crystal; space group; system; method; mean density of states in a window of roughly ±0.4 eV centred on EF [states/eV per atom]
Pt-Zn-Sn compound Pt9Zn2Sn; P4/mmm; neutral missing Zn atom, supercell of 24 atoms; r2SCAN+SOC; 0.728
PbCd2Sn2Te5 (lead cadmium tin telluride); Cm; -; DFT-LDA; 0.215
Ti3SiGe2; P63/mmc; neutral missing Si atom, supercell of 36 atoms; DFT (r2SCAN); 0.433
ZrBi; P213; -; r2SCAN+rVV10+SOC; 0.470